Simulation summary

[DFT-PBEsol] FeSi-type osmium monosilicide [P213] (remark: doubtful: two programs disagree under PBEsol): direction-averaged hole mass mh (harmonic mean) = 1.505 m0
[r2SCAN+D3(BJ)] Sr2TeBr2 [R-3m]: direction-averaged hole mass mh (harmonic mean) = 0.753 m0
[DFT (LDA)] Ca2HgBr6 [C2/m], 2D sheet, 1L: direction-averaged hole mass mh (harmonic mean) = 1.032 m0
[BEEF-vdW] InGaAl6Sb8 [Cm]: direction-averaged hole mass mh (harmonic mean) = 0.118 m0, alloy formation enthalpy from the P3m1 parent compounds InAl3Sb4 and GaAl3Sb4 = -0.084 meV atom⁻¹
[HSEsol] MgZnPb6S6Se2 [Imm2]: direction-averaged hole mass mh (harmonic mean) = 0.143 m0
[r2SCAN+D3(BJ)] InSiTe3 [P-31m], 2D sheet, 1L: direction-averaged hole mass mh (harmonic mean) = 0.341 m0
[DFT-PBEsol] Ra2BiSb3O12 [C2] (remark: doubtful): direction-averaged hole mass mh (harmonic mean) = 3.046 m0
[HISS] SrZnO2 [Pna21] (remark: doubtful): direction-averaged hole mass mh (harmonic mean) = 6.731 m0
[DFT (LDA)] Mg3ZnC4N8 [R-3m] (remark: doubtful): direction-averaged hole mass mh (harmonic mean) = 0.878 m0
[vdW-DF-cx] Ba2AgSbO6 [I4/m] (remark: doubtful): direction-averaged hole mass mh (harmonic mean) = 3.113 m0
[r2SCAN+SOC] Sr2AlGeP [P21/m]: direction-averaged hole mass mh (harmonic mean) = 0.226 m0
[DFT-PBEsol] HfSSe, 2D sheet: direction-averaged hole mass mh (harmonic mean) = 0.196 m0